Simulation summary

formula  space group  case  functional  remark  result
Na2TaNbO6  R3  at 4 GPa  PBEsol  -  average volume per atom 12 Å^3/atom
PbMnCl2I2  -  sheet, +2.4% biaxial strain in its plane  revPBE  doubtful  CBM effective mass 2.66 m_e
TaNb2P3  P-3m1  -  PET-OMAD-S (machine-learned potential)  -  single-crystal elastic constant C44 90.60 GPa; Poisson's ratio (Hill) 0.373; longitudinal wave velocity of the polycrystalline aggregate 5.577 km/s; polycrystalline transverse sound velocity 2.509 km/s; ΘD (elastic) 335.1 K
KCaF3  Pm-3m  -  r²SCAN  -  average volume per atom 17 Å^3/atom
MoO2  Fm-3m  -  SevenNet-0 (machine-learned potential)  doubtful: it includes the strain energy of another functional's geometry  energy relative to the Fd-3m phase -374.7 meV/atom
hexagonal Ta₂NbN₃  No. 189  -  PBE+rVV10L  doubtful: it includes the strain energy of another functional's geometry  formation energy from the elements -1.3 eV atom⁻¹
CuPt-ordered GaP₀.₅As₀.₅  No. 160  -  PBEsol  -  average volume per atom 21 Å^3/atom
orthorhombic MoIn₄  No. 71  under 2 GPa pressure  LDA  -  net magnetic moment μ 0.1 μB per atom
rhombohedral Al₈P₇N  No. 160  -  MACE-MPA-0 (machine-learned potential)  -  minimum optical phonon frequency ω_min at the Γ point (imaginary modes negative) 48.49 cm⁻¹
AuCu3-type LaPd₃  -  -  PBE  -  Fermi velocity averaged over the Fermi surface 7.218 10⁵ m/s; isotropically averaged Drude plasma energy 4.447 eV; ρ × λ (directional average) 19.13 10⁻¹⁶ Ω m²
monoclinic W₃VSi₈  No. 10  -  PET-OMAD-S (machine-learned potential)  without LO-TO splitting  highest Γ-point phonon frequency 423 cm⁻¹
Li5F3Cl2  R-3m  at 3 GPa  rev-vdW-DF2  -  computed band gap 4.7 eV